Calculated properties

Calculations on tris(cyclopentadienyl)lanthanum adsorbed on a full inhibitor layer of butanethiol (bound by BuSH → C4H9S* + ½ H2; 5.6 per nm²) on bare TiN(100) (1.78 nm² cell) with rev-vdW-DF2//r2SCAN+rVV10 (remark: not checked against measurements; the reference layer relaxed to a lower form) yield a non-dissociative adsorption energy (negative if bound) of -0.62 eV.

With optB88-vdW//r2SCAN+rVV10, we obtain for the reaction O-H* + HfCl4 → O-HfCl3* + HCl at a full inhibitor layer of octylphosphonic acid (bound by OctPO3H2 + OH* → PC8H18O3* + H2O; 4.1 per nm²), less one molecule per cell, on amorphous SiO2 with 4.1 OH per 100 Å² of surface (1.45 nm² cell) (remark: not checked against measurements; one patch of a glass that a learned potential made; the reference layer relaxed to a lower form; the slab has a lower form) an E(adsorbed products) − E(separated reactants) of -1.22 eV and an E(separated products) − E(separated reactants) of -1.06 eV.

With ωB97M-V//r2SCAN+rVV10, we obtain for tricarbonyl(trimethylenemethane)ruthenium adsorbed on a full inhibitor layer of ethanol (bound by EtOH + OH* → C2H5O* + H2O; 5.9 per nm²) on amorphous HfO2 with 6.7 OH per 100 Å² of surface (1.19 nm² cell) (remark: not checked against measurements; one patch of a glass that a learned potential made) a non-dissociative adsorption energy (negative if bound) of -0.65 eV.

Calculations on the reaction Ru(tmm)(CO)3 → Ru(tmm)(CO)2* + CO* (Ru(tmm)(CO)3 = tricarbonyl(trimethylenemethane)ruthenium) at a full inhibitor layer of diethyl disulfide (bound by Et2S2 → 2 C2H5S*; 2.5 per nm²), less one molecule per cell, on bare Ru(0001) (1.57 nm² cell, gas at 10 Pa) with transition-state theory on rev-vdW-DF2//r2SCAN+rVV10 (remark: not checked against measurements; from a constrained structure, not a true saddle; the inhibitors move aside, over an unknown barrier; with estimated vibrations) yield a log10(k_−1/s⁻¹) for the reverse step at 250 °C of 9.5 and a log10 of the fraction of impinging molecules that react at 250 °C of 0.0.

Calculations on tricarbonyl(trimethylenemethane)ruthenium adsorbed on a full inhibitor layer of HCOOH (bound by HCOOH → CHO2* + ½ H2; 6.7 per nm²), less one molecule per cell, on clean copper (111) surface (1.48 nm² cell) with optB88-vdW//r2SCAN+rVV10 (remark: not checked against measurements) yield a non-dissociative adsorption energy (negative if bound) of -0.89 eV.

Calculations on SiH2I2 adsorbed on a full inhibitor layer of butanethiol (bound by BuSH → C4H9S* + ½ H2; 6.1 per nm²) on clean tungsten (110) surface (1.48 nm² cell) with rev-vdW-DF2//r2SCAN+rVV10 (remark: not checked against measurements) yield a non-dissociative adsorption energy (negative if bound) of -0.27 eV.

With transition-state theory on r2SCAN+rVV10, we obtain for the reaction C5H7O2* + H2O → Hacac + OH* at a full inhibitor layer of acetylacetone (enol) (bound by Hacac + OH* → C5H7O2* + H2O; 3.6 per nm²) on amorphous Al2O3 with 7.2 OH per nm² (1.11 nm² cell, gas at 10 Pa) (remark: this method missed its lab check on layers' densities and losses; one patch of a glass that a learned potential made; the slab has a lower form; the top comes before the co-reactant splits) an Arrhenius activation energy of the surface reaction starting from the adsorbed state at 250 °C of 1.35 eV, a log10 of the frequency factor for reaction of the adsorbed molecule in s⁻¹ at 250 °C of 13.4, a lg(k/s⁻¹) for the reaction starting from the adsorbed state, 250 °C of 0.4, a log10(k_−1/s⁻¹) for the reverse step at 250 °C of 11.9 and a log10 of the fraction of impinging molecules that react at 250 °C of -8.2.